DFT results

InGaSe2I2 (Cm, #8) ((010) in-plane biaxial strain of +0.75%) was studied in HSE06+D3(BJ), where its calculated band gap equals 2.0 eV.
La3Y2LuSb3As3 (Cm, #8) was studied in optB88-vdW, where its calculated band gap equals 0.0 eV.
Within r2SCAN meta-GGA, lithium thiophosphate (P-43m, #215) is found to have a calculated band gap of 3.5 eV.
LaYSe3 (Fdd2, #43) was studied in HSE06 hybrid DFT, where its calculated band gap equals 2.4 eV.